Simulation summary

hybrid DFT (HSE06) gives SrZn2InGa [I4mm] (remark: doubtful: it includes the strain energy of another functional's geometry) a formation energy from the elements of -0.33 eV per atom.

PET-OMat-S (machine-learned potential) predicts that a 2D slab of W3Mo2S7Se3 [Cm] (1 layer) (remark: doubtful: it includes the strain energy of another functional's geometry) has a formation energy from the elements of -0.78 eV per atom.

MACE-MPA-0 (machine-learned potential) gives CaFeCoC2 [I-4m2] a formation energy from the elements of -0.12 eV per atom.

DFT (r2SCAN) gives Y2GeSb [Cmcm] a formation energy from the elements of -1.14 eV per atom.